First-principles data

## Rb$_{2}$SrPaSe$_{4}$ (rubidium strontium protactinium selenide) (space group P2/m, no. 10)
r2SCAN+rVV10 results
magnetization M: 0.00 μ_B/atom